Simulation summary

We ran rev-vdW-DF2 on an As substitutional on Se (next to 3 Mo) in SnMoSe$_4$ (P-6m2) (1 out of 16) and found that its electronic density of states near the Fermi level (within about 0.4 eV) is 0.348 states/eV per atom.